m-hafnium oxide, Tc substituting for Hf, net magnetization 0 μB (q = -3), 1 μB (q = -4), metastable geometry for q = -3; DFT (r2SCAN) (remark: one charge is never the lowest (negative U); a lower electronic state was found; such barriers missed their lab check, and real ones can be far lower); classical barrier for electron capture at charge state -3 (configuration-coordinate diagram): 0.06 eV; activation barrier for capture of an electron at charge -3, Marcus model: 0.07 eV